| compound | space group | case | experiment | theory | remark | result |
|---|---|---|---|---|---|---|
| Fe2W | P63/mmc | Mn substituting for Fe (site 1 of 2), 12.5% Mn | - | PBEsol | doubtful | lattice constant a 4.635 Å; lattice constant c 7.617 Å; mean distance from the doped site to its 6 nearest neighbours 2.347 Å; change in volume per atom 0.295 % |
| BaO6SrTiZr | I-4 | Hf on the Zr site, substitution level 1/4 | - | PBEsol | - | lattice constant a 5.704 Å; lattice constant c 8.112 Å; mean distance from the doped site to its 6 nearest neighbours 2.071 Å; change in volume per atom -0.281 % |
| diindium trisulfide | P6_1 | Ga on the In site (5-fold site), substitution level 1/12 | - | PBEsol | - | lattice constant a 6.858 Å; lattice constant c 18.61 Å; mean distance from the doped site to its 5 nearest neighbours 2.440 Å; change in volume per atom -1.545 % |
| C3GeTi4 | P-43m | - | - | PBE | - | lattice constant a 4.977 Å |
| AsIn3P2 | P3m1 | Si on the P site (site 2 of 2), substitution level 1/8 | - | PBEsol | - | lattice constant a 4.201 Å; lattice constant c 10.36 Å; mean distance from the doped site to its 4 nearest neighbours 2.557 Å; change in volume per atom 0.543 % |
| C2CdO6Zn | R-3 | Ga on the C site, 25% Ga doping | - | PBEsol | - | lattice constant a 4.894 Å; lattice constant c 15.71 Å; mean distance from the doped site to its 3 nearest neighbours 1.763 Å; change in volume per atom 4.896 % |
| chromium titanium nitride CrTiN2 | P4/mmm | - | - | PBE | - | lattice constant a 2.976 Å; lattice constant c 4.181 Å |
| vacancy-ordered double perovskite cesium hexabromoplatinate(IV) | - | - | a = 10.63 Å (K2PtCl6 type, cubic, X-ray powder diffraction) | PBEsol | - | lattice constant a 10.62 Å; density 5.220 g/cm³; mean distance to the nearest neighbour 2.761 Å; shortest distance between two atoms 2.476 Å |
| As2Ga3P | P3m1 | - | - | PBE | - | lattice constant a 4.006 Å; lattice constant c 9.811 Å |
| ordered WS0.5Se1.5 | C2/m | Cl on the Se site (site 2 of 3), 8.33% Cl doping | - | PBE+D3(BJ) | - | lattice constant a 25.84 Å; lattice constant b 3.233 Å; lattice constant c 5.598 Å; mean distance from the doped site to its 3 nearest neighbours 2.510 Å; change in volume per atom -1.064 % |
| PtAu intermetallic | P-6m2 | - | - | PBEsol | - | lattice constant a 2.779 Å; lattice constant c 4.784 Å |
| Ge6Si | C2/m | Bi on the Ge site (site 4 of 6), substitution level 1/36 | - | r2SCAN | - | lattice constant a 6.978 Å; lattice constant b 4.018 Å; lattice constant c 23.00 Å; mean distance from the doped site to its 4 nearest neighbours 2.695 Å; change in volume per atom 2.372 % |